Computed values

At the r2SCAN+rVV10 level, an isolated slab with 6 metal-atom layers built from bulk P21/c Hf₀.₅Zr₀.₅O₂ in the (001) orientation (Hf and Zr in alternate planes, 2×1 cell, bare, doped with 2 Y for Hf and 1 O vacancy per 53 Å² cell, dopants in the second cation layer at the face with the lower vacuum level before doping) (remark: not checked against measurements) shows an average effective coordination number (ECN) of yttrium atoms of 5.85, a mean yttrium bond length ⟨d⟩ of 2.234 Å, an average q_Bader(Y) of 2.22 e, a closest Y···Y contact distance of 3.57 Å, a closest Y-to-O-vacancy distance of 2.00 Å and an average bond vector change in regions remote from the dopants of 0.06 Å.